DFT results

When Cs4BaPu3O12 in R-3 is calculated with r²SCAN+U, the total magnetic moment per atom is 0.0 μ_B/atom.
When yttrium scandium zirconium oxide (Y$_2$ScZrO) in P4/mmm is calculated with r²SCAN, the total magnetic moment per atom is 0.0 μ_B/atom.
We ran r²SCAN on zirconium iron germanide (Zr$_2$FeGe$_2$) in P4/mbm and found that its total magnetic moment per atom is 0.0 μ_B/atom.
When zinc manganese fluoride (ZnMn$_2$F$_6$) in P4$_2$/mnm is calculated with r²SCAN+U, the total magnetic moment per atom is 0.0 μ_B/atom.
When copper zinc chromium selenide (CuZnCr$_4$Se$_8$) in F-43m is calculated with r²SCAN, the total magnetic moment per atom is 0.8 μ_B/atom.
When intermetallic Mn$_5$Rh$_3$ in Cmmm is calculated with r²SCAN, the total magnetic moment per atom is 0.6 μ_B/atom.
When V$_2$BaSbO$_8$ in P-3 is calculated with r²SCAN+U, the total magnetic moment per atom is 0.1 μ_B/atom.
When intermetallic Ti$_3$TaIn$_2$ in P4/mmm is calculated with r²SCAN, the total magnetic moment per atom is 0.0 μ_B/atom.
When Mg14MnZn in P-6m2 is calculated with r²SCAN, the total magnetic moment per atom is 0.3 μ_B/atom.
We ran r²SCAN+U+rVV10 on MnK2RbBr6 in #14 and found that its total magnetic moment per atom is 0.4 μ_B/atom.
We ran r²SCAN on La3FeSi3 in C2/m and found that its total magnetic moment per atom is 0.0 μ_B/atom.
We ran r²SCAN on Mn$_2$LaSi$_2$B in P4/mmm and found that its total magnetic moment per atom is 0.9 μ_B/atom.
We ran r²SCAN+U on yttrium aluminum chromium oxide (Y$_3$Al$_3$Cr$_2$O$_{12}$) in Ia-3d and found that its total magnetic moment per atom is 0.3 μ_B/atom.
When KLaUS4 in Imma is calculated with r²SCAN+rVV10, the total magnetic moment per atom is 0.0 μ_B/atom.
We ran r²SCAN on Eu3S4 in I-43d and found that its total magnetic moment per atom is 2.7 μ_B/atom.
When intermetallic MgFeRh$_{14}$ in P4/mmm is calculated with r²SCAN, the total magnetic moment per atom is 0.0 μ_B/atom.